We ran WC on ordered Mg0.5Hg0.5Se (space group P-4m2, No. 115) ((001)-plane biaxial strain: +2.4%) and found that its strain energy per atom is 3.596 meV per atom and its average in-plane stress (tensile positive) is 0.879 GPa.

We ran r²SCAN on V5Mo (space group P-3m1) (+2.4% biaxial strain in the (0001) plane) (remark: doubtful) and found that its strain energy per atom is 4.518 meV per atom.

We ran r²SCAN on wurtzite zinc telluride (-0.75% [11-20] uniaxial strain) and found that its strain energy per atom is 0.358 meV per atom and its uniaxial stress (tension positive) is -0.512 GPa.

We ran HSEsol on AgCu8 (space group I4/mmm) (+1.6% biaxial strain in the (001) plane) (remark: doubtful) and found that its strain energy per atom is 1.829 meV per atom.

We ran LAK on LiZrPtGa (space group F-43m, No. 216) ((001)-plane biaxial strain: +1.5%) and found that its strain energy per atom is 4.641 meV per atom and its average in-plane stress (tensile positive) is 2.816 GPa.

We ran LDA on Ba3Sb2O8 (space group R-3m, No. 166) ((0001)-plane biaxial strain: +1.2%) and found that its strain energy per atom is 1.308 meV per atom and its average in-plane stress (tensile positive) is 1.248 GPa.

We ran PET-OMAD-S (machine-learned potential) on CsScGeBr6 (space group P312) (+1.5% shear strain between [11-20] and [0001]) and found that its strain energy per atom is 0.142 meV per atom and its tangential stress is 0.078 GPa.

We ran r²SCAN on NiAs-type magnesium selenide ((0001)-plane biaxial strain: -1.5%) and found that its strain energy per atom is 4.797 meV per atom and its average in-plane stress (tensile positive) is -2.528 GPa.

When Sr2SnO2SeS (space group Cm, No. 8) (ε_biax = +1% in the (100) plane, all other strains zero) is calculated with r²SCAN, the strain energy per atom is 1.797 meV per atom and the average in-plane stress (tensile positive) is 1.349 GPa.

We ran rigid-ion Morse (force field) on LiScSn2O6 (space group R3, No. 146) (-1.2% [0001] uniaxial strain) and found that its strain energy per atom is 1.084 meV per atom and its uniaxial stress (tension positive) is -2.501 GPa.

We ran PET-OMAD-S (machine-learned potential) on In4AlP4As (space group Imm2, No. 44) ((010)-plane biaxial strain: +1.5%) and found that its strain energy per atom is 4.233 meV per atom and its average in-plane stress (tensile positive) is 1.829 GPa.

We ran AM05 on geikielite (MgTiO3) (space group R-3) (-3.6% uniaxial strain along [1-100], other dimensions held) and found that its strain energy per atom is 14.01 meV per atom and its uniaxial stress (tension positive) is -12.38 GPa.